HSE predicts that Au6GeBi2 (0001) (P-3m1) (5.8 Å film) has a work function of 4.76 eV.
GGA-PBEsol gives the Cu(Fe) defect (next to 1 Fe, 7 Ru and 6 V) in Fe3Ru3V2 (R3m) (1 in 12) a density of states within about 0.4 eV of the Fermi level of 0.828 states/eV per atom, a spin polarisation near the Fermi level of -2.21 %, a net spin moment of the cell of 31.11 μB and a largest spin moment on one atom of 2.872 μB.
GGA-PBEsol predicts that CoRuSc6 (I4/mmm) has a density of states within about 0.4 eV of the Fermi level of 1.276 states/eV per atom, a spin polarisation near the Fermi level of 3.49 % and a largest spin moment on one atom of 0.152 μB.
r²SCAN predicts that Cu2CoCa2O5 (Cmmm) has a formation energy of -1.79 eV/atom.
r²SCAN gives the Ta(Ti) defect in TiAg2K2S4 (C222) (1 in 4) a lattice constant a of 5.950 Å, a lattice constant b of 13.08 Å, a lattice constant c of 5.879 Å, a mean distance from the doped site to its 4 nearest neighbours of 2.323 Å and a change in volume per atom of 0.314 %.
optB88-vdW predicts that the Te(Ag)^0 defect (site 1 of 2) in AgSbTe2 (P-3m1) (36-atom cell) has a density of states within about 0.4 eV of the Fermi level of 0.484 states/eV per atom.
HSE predicts that CuNi4 (1 1 0) (I4/m) (11.7 Å film) (remark: doubtful: the cells may be in different spin or electronic states, so their differences needn't come from the stated change) has a magnetic moment of 0.66 μB/atom.
LDA gives the (100) surface of LaSeCl (Pnma) (11.3 Å film) a calculated band gap of 1.20 eV.
optB88-vdW gives WTa2Ge3Si3 (0 0 1) (C2) (13.2 Å film) a density of states within about 0.2 eV of the Fermi level of 0.529 states/eV per atom.
r²SCAN gives NiCoRh4Mo2 (Ima2) a formation energy of -0.15 eV/atom.
optB88-vdW gives the (001) surface of La2IrRhB2N2 (P-4m2) (15.0 Å film) a calculated band gap of 0.00 eV.
vdW-DF2 predicts that Al2CuNi2 (11-20) (P3m1) (4.0 Å film) (remark: doubtful: it includes the strain energy of another functional's geometry) has a surface energy of 1.30 J/m2.
HSE gives a neutral In vacancy (site 2 of 2) in In3AlP3As (Cm) (32-atom cell) a calculated gap between filled and empty levels of 0.000 eV.
BEEF-vdW predicts that a neutral B interstitial in Ta3Ru4Cu (Pmmm) (32-atom cell) has a density of states within about 0.4 eV of the Fermi level of 0.557 states/eV per atom.
r²SCAN predicts that Ru5Co3Ni2 (Amm2) (remark: doubtful: it includes the strain energy of another functional's geometry) has an energy of mixing from NiRu4 and NiCo4 in the I4/mmm structure of 104.5 meV/atom.
PET-MAD-S 1.6 (machine-learned potential) gives Pt2CuGa (I4/mmm) (remark: without LO-TO splitting) a highest zone-center phonon of 208 cm-1.
HSE gives Ag5Ba3 (Cmcm) (remark: doubtful: it includes the strain energy of another functional's geometry) a formation energy of -0.24 eV/atom.
r²SCAN predicts that a two-dimensional structure of SnGeS3 (P21/c) (2 layers) has an ionization potential of 5.67 eV.
r²SCAN+rVV10 predicts that Ga4NiTi5 (1 1 0) (P4/mmm) (3.9 Å film) has a magnetic moment of 0.52 μB/atom.
PBEsol+D3(BJ) gives the V(Bi)^0 defect (4-fold site) in Bi3Mg4Cs (P4/mmm) (32-atom cell) a calculated widest gap near the Fermi level of 0.470 eV and a calculated gap between filled and empty levels of 0.000 eV.
PET-MAD-S 1.6 (machine-learned potential) gives the Cl(S) defect (site 2 of 2) in Sc4CS3 (I4/mmm) (1 in 12) a substitution energy of 1.51 eV.
LDA predicts that ordered InAs0.2Sb0.8 (0 1 0) (Cm) (9.1 Å film) (remark: doubtful: it includes the strain energy of another functional's geometry) has a surface energy of 0.54 J/m2.
GGA-PBEsol predicts that the Al(Ga) defect in Ga2BaB2O7 (Cmcm) (1 in 4) has a calculated widest gap near the Fermi level of 4.344 eV and a calculated gap between filled and empty levels of 4.344 eV.
GGA-PBEsol predicts that IrAsTe (Pca21) has an electron effective mass of 0.65 m_e.